WTa₂S₄Se₂ in P3m1, #156 by rev-vdW-DF2 -> E_f -0.98 eV per atom
Y₄BiS₃ in I4/mmm, #139 by DFT-LDA -> E_f -1.88 eV per atom
CsKSeF₆ in P312, #149 by r²SCAN -> E_f -2.37 eV per atom
Mg4Cu2S5O in C2/m by HSE (remark: doubtful: it includes the strain energy of another functional's geometry) -> E_f -0.97 eV per atom
InBP₂ in P3m1, #156 by HSE (remark: doubtful: it includes the strain energy of another functional's geometry) -> E_f 0.11 eV per atom
CaNa2Se2 in P-3m1 by r2SCAN+D3(BJ) (remark: doubtful: it includes the strain energy of another functional's geometry) -> E_f -1.66 eV per atom
Ga₃NP₂ in P3m1, #156 by PET-MAD-S 1.6 (machine-learned potential) -> E_f -0.34 eV per atom
Pt₅Mn in P4/mmm, #123 by HSE (remark: not the ground state) -> E_f -0.31 eV per atom
Nb₃Co₃GeSi₂ in P6̄, #174 by r²SCAN -> E_f -0.53 eV per atom
Zr₆PtAl₂ in P6̄2m, #189 by GGA-PBEsol -> E_f -0.50 eV per atom
K₂TeI₂Br₂ in Pmmn, #59 by r²SCAN -> E_f -1.26 eV per atom
Pb₅CdSe₆ in C2/m, #12 by DFT-LDA (remark: doubtful: it includes the strain energy of another functional's geometry) -> E_f -0.48 eV per atom